First-principles data

Within r2SCAN+D4 with independent particles and HSE06's gap, SbSeI (Pnma) is found to have a polarization-dependent absorption edge shift of 0.23 eV.

KTaMoO6 (Cmm2) (gap: G0W0, wavelength: 285, thickness: 500) was studied in r2SCAN with independent particles and G0W0's gap, where its polarization-dependent absorption edge shift equals 0.36 eV, its α at λ = 285 nm equals 17.99 per μm, its theoretical maximum solar cell efficiency for a film 500 nm thick equals 0.6 %, its ion-clamped dielectric constant within the independent-particle approximation (IPA) equals 4.95 and its Vd equals 17.6.